| Formula | Symmetry | System | Theory | Remark | Result |
|---|---|---|---|---|---|
| In4Se3 | Pnnm | electrons | r2SCAN + SOC | The undoped crystal's own electrons and holes change the coefficient by 10 μV/K or more up to 10¹⁸ per cm³ at 600 K and up to 10¹⁹ at 900 K, and the second set's often at heavier doping and lower temperature too. Those values hang on the gap, and on giving electrons and holes the same relaxation time. r2SCAN usually makes a gap too narrow. HSE06 gives these bands a gap of 0.59 eV | Seebeck coefficient at 900 K (doping 1e+18 per cm³) -219 μV/K; Seebeck coefficient at 900 K (doping 1e+19 per cm³) -256 μV/K; Seebeck coefficient at 900 K (doping 1e+20 per cm³) -139 μV/K |
| CaV2O6 | C2/m | electrons | HSE06 + SOC | The electrons are so heavy that they may hop rather than move in bands, which the calculation assumes | Seebeck coefficient at 900 K (doping 1e+18 per cm³) -896 μV/K; Seebeck coefficient at 900 K (doping 1e+19 per cm³) -697 μV/K; Seebeck coefficient at 900 K (doping 1e+20 per cm³) -499 μV/K; Seebeck coefficient at 900 K (doping 1e+21 per cm³) -299 μV/K |
| ThSiO4 | P21/c | holes | r2SCAN + SOC | - | Seebeck coefficient at 900 K (doping 1e+18 per cm³) 789 μV/K; Seebeck coefficient at 900 K (doping 1e+19 per cm³) 591 μV/K; Seebeck coefficient at 900 K (doping 1e+20 per cm³) 393 μV/K; Seebeck coefficient at 900 K (doping 1e+21 per cm³) 203 μV/K |
| monoclinic Ag5AuF6 | C2/m | n-type carriers | r2SCAN + SOC | The undoped crystal's own electrons and holes change the coefficient by 10 μV/K or more up to 10¹⁸ per cm³ at 600 K and up to 10¹⁹ at 900 K, and the second set's often at heavier doping and lower temperature too. Those values hang on the gap, and on giving electrons and holes the same relaxation time. r2SCAN usually makes a gap too narrow. HSE06 gives these bands a gap of 1.76 eV | Seebeck coefficient at 900 K (doping 1e+18 per cm³) -275 μV/K; Seebeck coefficient at 900 K (doping 1e+19 per cm³) -376 μV/K; Seebeck coefficient at 900 K (doping 1e+20 per cm³) -272 μV/K; Seebeck coefficient at 900 K (doping 1e+21 per cm³) -96 μV/K |
| triclinic magnesium hexafluoroantimonate (MgSb2F12) | P-1 | p-type transport | r2SCAN + SOC | The holes are so heavy that they may hop rather than move in bands, which the calculation assumes | Seebeck coefficient at 900 K (doping 1e+18 per cm³) 924 μV/K; Seebeck coefficient at 900 K (doping 1e+19 per cm³) 725 μV/K; Seebeck coefficient at 900 K (doping 1e+20 per cm³) 527 μV/K; Seebeck coefficient at 900 K (doping 1e+21 per cm³) 329 μV/K |
| trigonal mercury dibromide (HgBr2) | P-3m1 | n-type carriers | r2SCAN + SOC | - | Seebeck coefficient at 900 K (doping 1e+18 per cm³) -478 μV/K; Seebeck coefficient at 900 K (doping 1e+19 per cm³) -284 μV/K; Seebeck coefficient at 900 K (doping 1e+20 per cm³) -130 μV/K |
| orthorhombic dirubidium chromate (Rb2CrO4) | Pnma | n-type carriers | HSE06 + SOC | The electrons are so heavy that they may hop rather than move in bands, which the calculation assumes | Seebeck coefficient at 900 K (doping 1e+18 per cm³) -831 μV/K; Seebeck coefficient at 900 K (doping 1e+19 per cm³) -633 μV/K; Seebeck coefficient at 900 K (doping 1e+20 per cm³) -434 μV/K; Seebeck coefficient at 900 K (doping 1e+21 per cm³) -235 μV/K |
| monoclinic PtP2S6 | C2 | p-type transport | r2SCAN + SOC | The undoped crystal's own electrons and holes change the coefficient by 10 μV/K or more up to 10¹⁸ per cm³ at 900 K, and the second set's often at heavier doping and lower temperature too. Those values hang on the gap, and on giving electrons and holes the same relaxation time. r2SCAN usually makes a gap too narrow. HSE06 gives these bands a gap of 1.85 eV | Seebeck coefficient at 900 K (doping 1e+18 per cm³) 587 μV/K; Seebeck coefficient at 900 K (doping 1e+19 per cm³) 582 μV/K; Seebeck coefficient at 900 K (doping 1e+20 per cm³) 388 μV/K; Seebeck coefficient at 900 K (doping 1e+21 per cm³) 205 μV/K |